Calculated properties

CaI2 [#58] was studied in DFT-PBEsol, where its ρ equals 4.078 g/cm³, its ⟨dNN⟩ equals 3.092 angstrom, its unit cell dimension a equals 7.014 angstrom, its b-axis lattice constant equals 7.490 angstrom, its c-axis length equals 4.555 angstrom and its mean bond length between the I site and its 3 nearest neighbours equals 3.104 angstrom. In experiments on CaI2 (hexagonal, P-3m1), the density is 4 g/cm³.